First-principles data

Formula  Space group  Functional  Electronic DOS in a window of about ±0.2 eV centered on the Fermi energy [states/eV per atom]
BiPd2La2  P4/mbm, No. 127  GGA-PBE  0.671